Computed values

wurtzite GaN containing 4.17 at.% boron relative to total cations, (0001) film at +3% biaxial strain, one quasi-random Ga46B2N48 cell, single domain
functional: LDA
remark: not checked against measurements
elastic constant C11: 319 GPa
elastic constant C12: 93 GPa
elastic constant C13: 89 GPa
elastic constant C33: 358 GPa
elastic constant C44: 102 GPa